Computed values

- scandium ruthenium germanide Sc4Ru7Ge6 (space group Im-3m): HSE06 electronic DOS in a window of about ±0.4 eV centered on the Fermi energy 0.532 states/eV per atom
- manganese silver bismuth oxide Mn2Ag13Bi6O18 (space group R3m), dopants on nearby sites: r²SCAN electronic DOS in a window of about ±0.4 eV centered on the Fermi energy 0.157 states/eV per atom, spin polarisation of the electronic states near the Fermi level 22.94 %, net magnetic moment of the simulation cell (spin only) 5.127 μ_B, maximum spin magnetic moment on a single atom 2.400 μ_B
- barium calcium nickel germanide BaCaNi4Ge2 (space group P-6m2): r²SCAN+rVV10 electronic DOS in a window of about ±0.4 eV centered on the Fermi energy 0.597 states/eV per atom
- gadolinium zinc germanide Gd2Zn6Ge3 (space group P-62m), substitutional Li on the Zn site (Li_{Zn}) (8-fold site), doped with 16.7% lithium: PBEsol electronic DOS in a window of about ±0.4 eV centered on the Fermi energy 0.352 states/eV per atom, spin polarisation of the electronic states near the Fermi level -23.81 %, net magnetic moment of the simulation cell (spin only) 14.04 μ_B, maximum spin magnetic moment on a single atom 6.788 μ_B
- strontium palladium silver germanide SrPdAgGe2 (space group I-4m2), substitutional Sb on the Ge site (Sb_{Ge}), 1-in-10 replacement: HSE12s electronic DOS in a window of about ±0.4 eV centered on the Fermi energy 0.347 states/eV per atom
- lanthanum nickel copper germanide La2NiCuGe4 (space group C2), substitutional Pb on the Ge site (Pb_{Ge}) (site 2 of 4), 1-in-16 replacement: HSE06 electronic DOS in a window of about ±0.4 eV centered on the Fermi energy 0.263 states/eV per atom
- Hf3CuZn8 intermetallic (space group Cm): SOGGA electronic DOS in a window of about ±0.4 eV centered on the Fermi energy 0.610 states/eV per atom
- titanium tantalum germanide Ti3Ta2Ge3 (space group P63/mcm), neutral interstitial C atom (C_{i}), supercell of 32 atoms: TM electronic DOS in a window of about ±0.4 eV centered on the Fermi energy 0.582 states/eV per atom
- CrPt6Au (space group P4/mmm): r²SCAN-L electronic DOS in a window of about ±0.4 eV centered on the Fermi energy 1.104 states/eV per atom, spin polarisation of the electronic states near the Fermi level 26.49 %, maximum spin magnetic moment on a single atom 2.664 μ_B
- NiIn4 intermetallic (space group R-3m), substitutional Zn on the In site (Zn_{In}) (12-fold site), 1-in-28 replacement: HSEsol electronic DOS in a window of about ±0.4 eV centered on the Fermi energy 0.342 states/eV per atom
- Ba2CuO3 (space group Immm): AM05 electronic DOS in a window of about ±0.4 eV centered on the Fermi energy 0.124 states/eV per atom
- TaMoC2 (space group P3): MS-B86bl electronic DOS in a window of about ±0.4 eV centered on the Fermi energy 0.303 states/eV per atom